Simulation summary

DFT (r2SCAN) predicts that tetragonal BaLi2SiS4 (I-42m) (at 300 K) has a cubic anharmonicity of the forces at classical thermal amplitudes as a percentage of the harmonic term of 17, a four-phonon scattering as a percentage of all scattering of heat-carrying phonons of 6 and a wave-like tunneling share of κL in percent of 5. r²SCAN+rVV10 predicts that gamma-InSe (at 600 K) has a frequency at 50% cumulative lattice thermal conductivity of 40 cm^-1 and a frequency at 90% cumulative lattice thermal conductivity of 75 cm^-1.